Computed values

cubic SnSiO4 [F-43m], in the TiSiO4 lattice by PBE0 → computed smallest direct gap 6.416 eV
rhombohedral Cd2AsCl [R3m], biaxial ε∥ = +2.4%, (0001) plane by PBE0 → computed smallest direct gap 0.357 eV
rhombohedral LuGa2AlSe6 [R3] by r²SCAN → computed smallest direct gap 0.815 eV
rhombohedral InAlPAs [R3m] by AM05 → computed smallest direct gap 0.802 eV